DFT results

When P_W in W (space group Im-3m, No. 229) is calculated with r²SCAN, the Ω_rel (supercell size: 216 sites) is -3.8 Å³, the shortest defect–W distance is 2.73 Å and the net atomic charge of the P defect atom from Bader analysis is -0.93 e.
When the aqueous oxidation of the Si-Si bond of Si(SiH3)(CH3)(OH)-SiH3 (a cluster model of silicon with carbon) by peracetic acid (3 further explicit waters, etchant at 1 mol/L, multistep oxidation) is calculated with r2SCAN-D4/SMD//B3LYP-D4 (remark: this method missed its lab check), the Gibbs free energy of the reactant complex relative to the separated reactants at 25 °C is 19.7 kJ mol⁻¹, the ΔG_TS1 relative to the sum of the isolated reactants (Si–O bond making, T = 25 °C) is 92.5 kJ mol⁻¹, the Gibbs free energy change for forming the intermediate adduct from the separated reactants at 25 °C is 52.1 kJ mol⁻¹, the Gibbs free energy change from the separate reactants to transition state 2 (Si–O bond formation, Si–Si and O–O bond rupture, H transfer) at 25 °C is 51.1 kJ mol⁻¹ and the ΔG of the product complex vs. separated reactants (25 °C) is -508.3 kJ mol⁻¹.
When dissociative electron capture by Sn(SiH3) to form Sn + SiH3⁻ in the gas phase is calculated with CCSD(T)//ωB97X-D3(BJ) (remark: not checked against measurements; an atom's spin-orbit lowering may be too small), the thermochemical threshold Eth(0 K) is 0.74 eV.
We ran HSE06 on Ca-substituted wurtzite GaN, 6.25% on cation sites, with 2.08% of N sites vacant to compensate (stress-free, one quasi-random Ga45Ca3N47 cell, single domain) (remark: the same calculation in r2SCAN+rVV10 missed its lab check) and found that its d33 is 4.2 pm/V, its d31 is -1.9 pm/V, its d15 is -3.4 pm/V and its clamped-film piezoelectric coefficient d33,f along c is 3.10 pm/V.
When the gas-phase reaction Cu(mmp)2 → Cu(mmp) + mmp (mmp: 1-methoxy-2-methyl-2-propoxo) is calculated with ωB97M(2)//PBE0-D3(BJ) (remark: not checked against measurements), the bond dissociation enthalpy at 298 K is 319.4 kJ mol⁻¹.
When a surface O atom (bonded to 2 H and Hf; donating an H bond to F; 0.4 Å above the adsorbate-free surface's top heavy atom) beside intact adsorbed MoF6 on amorphous HfO2 with 6.7 OH per nm² (coverage 0.84 per nm²) is calculated with HSE06 ΔSCF on r2SCAN+rVV10 geometries (remark: its lab check passed, but had no case like this; one small patch, and a learned potential made the glass; partly dissociated, with a bond stretched by over 18%; a bond of the surface opens), the binding energy Eb of the oxygen 1s level with respect to the vacuum level of the surface without adsorbates (calibrated to one measured line) is 538.83 eV and the O 1s binding energy shift relative to the substrate peak is 4.48 eV.
When the reaction Mo(N(CH3)2)* → Mo(CH3NCH2)* + H* on Si-terminated hexagonal MoSi2(10-11) is calculated with optB88-vdW//rev-vdW-DF2 (remark: the same calculation in rev-vdW-DF2 missed its lab check; the surface itself rearranges; the barrier may be too low, as DFT didn't follow the whole path), the energy barrier for the surface reaction from the adsorbed initial state is 0.81 eV.
We ran r²SCAN on the B_Be–Va_Be complex in bromellite (BeO) (charge +1, C1 symmetry) and found that its length of the shortest B–O bond at the defect center is 1.425 Å and its total spin magnetic moment is 2 μB.
When the gas-phase DEA pathway of SnCl(OH)2 with SnCl(OH)⁻ as the ionic fragment and OH as the neutral fragment is calculated with ωB97M-V//ωB97X-D3(BJ) (remark: not checked against measurements), the thermochemical threshold Eth(0 K) is 0.69 eV.
We ran B2GP-PLYP-D3(BJ)//ωB97X-D3(BJ) on e + CrO2 → O + CrO+ + 2e (dissociative ionization, gas phase) (remark: not checked against measurements; spin-contaminated) and found that its thermochemical threshold Eth(0 K) is 14.27 eV.
We ran harmonic transition-state theory on RPBE//rev-vdW-DF2 on surface decomposition of SiHF3* to SiHF2* + F* on the Si termination of TiSi2(111) in the C54 phase (remark: a pose with a barely broken bond is lower; a lower path, on which other bonds change too, may exist) and found that its decadic logarithm of the forward rate coefficient in s⁻¹ at 200 °C is -3.1, its decadic logarithm of the forward rate coefficient in s⁻¹ at 300 °C is -0.5 and its decadic logarithm of the forward rate coefficient in s⁻¹ at 400 °C is 1.4.
We ran r²SCAN on an O atom (bonded to 2 In and 1 Ga at 1.86 to 2.20 Å) in amorphous In-Ga-Zn-O (In:Ga:Zn = 2:2:1) (defect-free, quenched sample 7) (remark: such values missed their lab check; a learned potential made the glass) and found that its ¹⁷O quadrupolar coupling constant C_Q is 5.05 MHz and its quadrupolar asymmetry parameter ηQ is 0.62.
When the etch step F2(g) → F (on a further Si and a further Si) + F (on a further Si), with the surface's Si-Si parted (the first reaction of F2 near the Si-Ge back bond of (*Ge)(*Si)(*SiH)SiH; Ge in place of one of the site's Si neighbours) on silicon (100)-(2×1) with a single hydrogen on each dimer atom (1.18 nm² cell) is calculated with rev-vdW-DF2//r2SCAN+rVV10 (remark: not checked against measurements), the E(product) − E(separated reactants) is -5.42 eV.
When the band of the O-H stretch of OH bonded to Si (2 modes per cell) at the reacting site before the step O-H* + Hf(MeCp)2Me(OMe) → O-Hf(MeCp)2(OMe)* + CH4 on hydroxylated α-cristobalite SiO2(101) (single silanols, 4.9 OH/nm²) (1.6 nm² cell) is calculated with r2SCAN+rVV10 (remark: such values missed their lab check in r2SCAN+rVV10), the harmonic freq. (intensity-weighted avg.) is 3773 cm-1, the ν_anh (Morse estimate) is 3582 cm-1 and the harmonic wavenumber ν̃ of the deuterated analogue (D instead of H) is 2747 cm-1.
When the gas-phase reaction [Ga(SH)3]2 → 2 Ga(SH)3 is calculated with ωB97M-V//PBE0-D3(BJ) (remark: not checked against measurements), the Δ_dissH(298 K) is 88.3 kJ mol⁻¹, the ΔG (298 K, 1 bar) is 38 kJ mol⁻¹, the ΔG (500 K, 1 bar) is 0.0 kJ mol⁻¹ and the ΔG (700 K, 1 bar) is -37 kJ mol⁻¹.
We ran r2SCAN-D4//ωB97X-D3(BJ) on the gas-phase dissociative electron attachment e⁻ + SnMe3(CF3) → SnMe2(CF3)⁻ + CH3 (remark: not checked against measurements) and found that its thermochemical threshold Eth(0 K) is 0.44 eV.
When B_i in 4H-SiC (space group P6_3mc, No. 186) (net spin 0 μB at charge +3 and 1 μB at charge +2, in a metastable form at charge +3) is calculated with r²SCAN (remark: such barriers missed their lab check, and real ones can be far lower), the ΔEb for e⁻ capture (Marcus), initial charge state +3 is 1.55 eV, the classical hole capture barrier at charge +2 from the configuration coordinate diagram is 0.01 eV and the nonradiative hole capture barrier in the Marcus approximation, charge state +2 before capture is 0.01 eV.
We ran LAK on r2SCAN geometries on an O atom (of a hydroxyl; neighbours Ga at 1.96 Å (which has 3 O), Zn at 1.99 Å (4 O), In at 2.30 Å (5 O); H at 1.035 Å; 1.04 Å from the defect) at an O vacancy holding two H (charge +2; as one H on metal and a hydroxyl; the missing O was bonded to 2 In and 2 Ga; nearest metals Ga at 1.8 Å, Ga at 2.2 Å, In at 2.4 Å, In at 2.5 Å and Zn at 3.5 Å) in amorphous In-Ga-Zn oxide (In:Ga:Zn = 4:2:3) (remark: such values missed their lab check; a learned potential made the glass) and found that its ¹⁷O quadrupolar coupling constant C_Q is -2.73 MHz and its quadrupolar asymmetry parameter ηQ is 0.28.
We ran detailed balance with unit sticking on optB88-vdW//rev-vdW-DF2 on single-atom I adsorbate on the mixed Al+Ni termination of NiAl(110) (remark: the same calculation in rev-vdW-DF2 missed its lab check on binding energies) and found that its log10 k_des(200 °C) in s⁻¹ is -14.2, its log10 k_des(300 °C) in s⁻¹ is -9.3 and its log10 k_des(400 °C) in s⁻¹ is -5.9.
We ran transition-state theory on r2SCAN+rVV10 (no better than guessing on published processes) on the initial uptake of tricarbonyl(trimethylenemethane)ruthenium after the inhibitor 1,2,4-triazole (100 Pa; a layer with a one-molecule gap in each cell wherever it stays) on TiN(100) (bare) versus OH-terminated a-SiO2 at 4.1 per nm² (precursor at 10 Pa) (remark: this method missed its lab check on sticking probabilities; first steps on ideal surfaces, not a film's selectivity; one patch of a glass that a learned potential made; the limits are for a further step that takes 1 s or no time; the reference surface relaxed to a lower form; the slab has a lower form; this approach missed its lab check on selectivity; uptake on TiN(100) may be too low) and found that its lower limit of lg(r_TiN(100)/r_SiO2) at 250 °C is -6.7, its lower limit of lg(r_TiN(100)/r_SiO2) at 350 °C is -5.7, its upper limit of log10 of the uptake rate on TiN(100) over that on SiO2 at 250 °C is -5.2 and its upper limit of log10 of the uptake rate on TiN(100) over that on SiO2 at 350 °C is -2.4.
When V_O in an W(110)/m-HfO2(010)/W(110) stack with 5.6 extra O atoms per nm² (3.9 Å from the electrode's outer plane at interface 1, in the monoclinic HfO2, at a site bonded to 3 Hf, 9.4×10¹³ per cm²) is calculated with r²SCAN (remark: one site in one model; includes a wider rearrangement of the stack; not checked against measurements), the defect formation energy for electrons exchanged with the electrode Fermi level, with respect to O2 molecules is 5.84 eV, the oxygen scavenging energy of this site, with the O ending as an interstitial in the electrode interior (negative = favorable) is 6.00 eV and the ΔE_seg of O from this site to the nearer interface (negative = favourable) is 1.78 eV.
When intact adsorbed N2O on uncovered (0001) face of ruthenium (coverage 0.99 per nm²) is calculated with r2SCAN on r2SCAN+rVV10 geometries (remark: at best metastable, as a reacted form is lower), the Φ (with adsorbate) is 5.42 eV.
We ran harmonic transition-state theory on RPBE//rev-vdW-DF2 on the reaction CH2N* → CH2* + N* on Si-terminated tetragonal WSi2(112) (remark: the surface itself rearranges) and found that its decadic logarithm of the forward rate coefficient in s⁻¹ at 200 °C is 2.3, its decadic logarithm of the forward rate coefficient in s⁻¹ at 300 °C is 4.2, its decadic logarithm of the forward rate coefficient in s⁻¹ at 400 °C is 5.6 and its log10 of the reverse rate constant in s⁻¹ at 300 °C, per site at unit coverages is 0.3.
We ran r²SCAN on an ordinary Si-O bond in the near-interface region of a-SiO2 on a-InGaZnO4, model 2 (0.8 Å into the amorphous SiO2 from interface 2, total charge 0, reaction: Si-O + H2O → Si-OH + H-O) (remark: one path at one site in one model; an end point may not be fully relaxed; more than one step, with one saddle converged; not checked against measurements) and found that its ETS relative to neutral site + H2O(g) is 0.81 eV.